the aqueous oxidation of the Ge-Si bond of Ge(OSiH3)2(SiH3)-SiH3 (a cluster model of SiGe under its native oxide) by H2O2, 3 further explicit waters, etchant at 1 mol/L, multistep oxidation; ωB97M-V/SMD//B3LYP-D4 (remark: this method missed its lab check); IM1 Gibbs energy minus the sum of the isolated reactant Gibbs energies (bond unbroken, T = 25 °C): 80.0 kJ mol⁻¹; Gibbs free energy of the second intermediate (bond cleaved, nothing in its place) relative to the separated reactants at 25 °C: 55.3 kJ mol⁻¹; Gibbs energy of the third transition state relative to the separated reactants (Ge-O forms, O-O breaks and 2 H transfers, 25 °C): 84.9 kJ/mol